ordered PtSSe₀.₆Te₀.₄ (Cm), Bi replacing Pt (next to 1 S, 3 Se and 2 Te), 20% Bi | LAK | density of states within about 0.4 eV of the Fermi energy 0.225 states/eV per atom
MoSi₅C₆ (Cm) | GFN1-xTB (tight binding) | density of states within about 0.4 eV of the Fermi energy 0.259 states/eV per atom
Ti₄NiAl₁₁ (P4mm), Si replacing Al (site 3 of 7), 4.55% Si | PBE | density of states within about 0.4 eV of the Fermi energy 0.513 states/eV per atom | spin polarization near the Fermi level -0.81 % | net spin magnetic moment per cell 0.351 μ_B | max. atomic spin moment ms 0.069 μ_B
ordered GaAs₀.₅Sb₀.₅ (R3m), Te replacing Sb (site 2 of 2), 1 in 8 | r²SCAN (remark: doubtful) | density of states within about 0.4 eV of the Fermi energy 0.106 states/eV per atom